DFT results

HSE run on Cs2Fe2P3O8F7 (Aea2) finished: electronic dielectric constant = 2.39, n = 1.55, optical birefringence = 0.067, reflectance in the transparent region below the gap = 0.046, electronic polarizability = 26.4 Å³ per formula unit
r²SCAN run on Ca3Si2P4 (P2_1/c) finished: centroid of the Ca-projected phonon DOS = 172 cm-1, centroid of the Si-projected phonon DOS = 341 cm-1, centroid of the P-projected phonon DOS = 259 cm-1